DFT results

According to r2SCAN, tetragonal Al₅Cu₂Ni₂Co (P4mm, No. 99) has an atomic volume of 12 Å³ per atom.

At the PBEsol level, monoclinic LiCsTeBr₄Cl₂ (C2, No. 5) shows an average electronic part of the relative permittivity of 3.479 and a directionally averaged long-wavelength refractive index of 1.865.

According to r²SCAN+SOC, tetragonal AlGa₂Zr (I-4m2, No. 119) has a ΔEf of -0.5 eV atom⁻¹.

At the HSE06+D3(BJ) level, SnGeBi4Se8 (Cm) (remark: doubtful: it includes the strain energy of another functional's geometry) shows a ΔEf of -0.4 eV atom⁻¹.

According to r2SCAN, Hg substituting for Al (site 1 of 2) in Ga3Al2BAs6 (P3m1) (1 in 6) has a substitution energy of 2.3 eV.

According to rev-vdW-DF2+SOC, rhombohedral TiInTlKCl₆ (R3, No. 146) has a calculated E_gap of 0.0 eV.

At the r²SCAN+D3(BJ)+SOC level, cubic Al₃Yb (311) (Pm-3m, No. 221) (7.6 Å thick film) shows a DOS near EF (about ±0.2 eV) of 2.157 states/eV per atom.

At the MS-PBEl level, cubic Mo₂WNb (110) (F-43m, No. 216) (4.5 Å thick film) shows a calculated E_gap of 0.0 eV.

At the LDA level, the (010) surface of Si2GeSn (Fmm2) (14.5 Å film, hydrogen-capped) shows an E_vac − E_VBM of 4.4 eV.

At the HISS level, a neutral oxygen-site vacancy (V_O) (site 1 of 4) in orthorhombic Ti₂PbCaO₆ (Amm2, No. 38) (cell size N_atoms = 30) shows a calculated width of the largest electronic gap close to EF of 3.012 eV and a calculated E_gap (HOMO-LUMO) of 1.267 eV.

According to PBEsol, Ba substituting for Sr (site 3 of 3) in Sr3CaFe4O12 (Amm2) (1 in 6) has a lattice parameter a of 7.543 Å, a lattice constant b of 7.558 Å, a unit-cell parameter c of 7.565 Å, a mean dopant–neighbour distance over the 12 closest atoms of 2.708 Å and a change in cell volume per atom of 1.166 %.

At the r²SCAN+SOC level, a neutral strontium-site vacancy (V_Sr) in orthorhombic BiRh₄Sr₂Sb₃ (C222, No. 21) (30-atom supercell, elemental reference states) (remark: doubtful: it includes the strain energy of another functional's geometry) shows a defect formation energy of 3.6 eV.

At the PBEsol level, monoclinic AlAg₂Te₃ (Cc, No. 9) shows a ΔEf of -0.2 eV atom⁻¹.

According to PBEsol, rhombohedral NiPdIr₂ (11-20) (R-3m, No. 166) (6.7 Å thick film) has a calculated E_gap of 0.0 eV.

According to MGGAC, orthorhombic ScYSb₂ (001) (Pmmn, No. 59) (8.4 Å thick film) has an electron affinity of 4.0 eV.

According to LDA, the (11-20) surface of Ti2In (P63/mmc) (9.4 Å film) has an E_vac − EF of 4.6 eV.